According to r2SCAN+rVV10, KPbNbTcO$_{6}$ [F-43m, no. 216] has a formation energy of -2.19 eV/atom.

At the r2SCAN level, ScPtSn [P-62m] shows a formation energy of -1.07 eV/atom.

At the PBE level, K$_{3}$VOS$_{3}$ [Cmc2$_{1}$, no. 36] shows a formation energy of -1.49 eV/atom.

At the r2SCAN+U level, Ca$_{2}$CuCoO$_{4}$ [P4/mmm, no. 123] shows a formation energy of -2.12 eV/atom.

According to r2SCAN, La$_{2}$Ni$_{6}$Be$_{11}$ [R-3m, no. 166] has a formation energy of -0.21 eV/atom.

According to PBE, Y$_{2}$SeS [R-3m, no. 166] has a formation energy of -1.92 eV/atom.

At the r2SCAN level, Fe4N3 [R-3m] shows a formation energy of 0.00 eV/atom.

At the r2SCAN level, Mn3GeH [Pm-3m] shows a formation energy of -0.14 eV/atom.

At the r2SCAN+rVV10 level, Tl$_{2}$Ag$_{2}$TeS [P2$_{1}$/m, no. 11] shows a formation energy of -0.25 eV/atom.

According to r2SCAN+rVV10, schiavinatoite (NbBO$_{4}$) has a formation energy of -2.86 eV/atom.

At the r2SCAN+U level, Mn$_{4}$NF$_{5}$ [C2, no. 5] shows a formation energy of -2.17 eV/atom.

According to r2SCAN, RhIrPt [I4mm, no. 107] has a formation energy of -0.03 eV/atom.

According to r2SCAN, Tl$_{2}$MgO$_{4}$ [Imma, no. 74] has a formation energy of -1.38 eV/atom.

According to r2SCAN, Li$_{2}$Pd$_{2}$Bi [R-3m, no. 166] has a formation energy of -0.44 eV/atom.

At the r2SCAN level, TlGaF$_{4}$ [I4/mcm, no. 140] shows a formation energy of -2.63 eV/atom.

According to PBE, PbF$_{2}$ [Fddd, no. 70] has a formation energy of -2.16 eV/atom. Experiment gives PbF2 (phase not stated) a formation enthalpy of -159 kcal/mol (298 K).

According to r2SCAN+rVV10, Cs$_{2}$Mn$_{7}$Sb$_{4}$Te$_{2}$ [Cmm2, no. 35] has a formation energy of -0.48 eV/atom.

According to r2SCAN+rVV10, CsNa$_{2}$Au$_{3}$Bi$_{2}$ [P-3m1, no. 164] has a formation energy of -0.26 eV/atom.

At the PBE level, La$_{4}$Al$_{5}$Si$_{3}$H$_{4}$ [Pmm2, no. 25] shows a formation energy of -0.51 eV/atom.

At the r2SCAN+rVV10 level, TlSrSe$_{2}$ [R-3m, no. 166] (no spin) shows a formation energy of -1.22 eV/atom.

According to r2SCAN, Li$_{5}$Pt$_{2}$H$_{10}$ [P4/m, no. 83] has a formation energy of -0.33 eV/atom.

At the r2SCAN+U level, wolframite-type MnMoO4 [P2/c] shows a formation energy of -2.07 eV/atom. In experiments on MnMoO4 (C2/m), the formation enthalpy is -284.8 kcal/mol, or -2.058 eV/atom (298 K, solution calorimetry).

According to PBE, Cu$_{3}$TiSe$_{3}$I [R3m, no. 160] has a formation energy of -0.56 eV/atom.

According to r2SCAN+rVV10, K$_{2}$SiSe$_{4}$ [C2/m, no. 12] has a formation energy of -0.97 eV/atom.

At the r2SCAN level, Ta$_{9}$Ni$_{2}$Os$_{2}$C$_{7}$ [I4/mmm, no. 139] shows a formation energy of -0.59 eV/atom.

According to r2SCAN, CeCs2F6 [Fm-3m, cubic] has a formation energy of -3.55 eV/atom.

According to r2SCAN, LiTcGe$_{4}$ [I4/mcm, no. 140] (no spin) has a formation energy of -0.09 eV/atom.

At the r2SCAN+rVV10 level, ReCl$_{4}$ [P2/c, no. 13] shows a formation energy of -0.88 eV/atom.

At the r2SCANh level, KMnO2 [C2/m] shows a formation energy of -1.96 eV/atom.

According to r2SCAN, Ta$_{2}$NbN$_{3}$ [P-62m, no. 189] has a formation energy of -1.34 eV/atom.

At the r2SCAN level, trirutile-type Li$_{2}$GeF$_{6}$ shows a formation energy of -2.97 eV/atom.

According to r2SCAN, Ba$_{2}$(BO$_{3}$)(NO$_{3}$) [Pmm2, no. 25] has a formation energy of -2.10 eV/atom.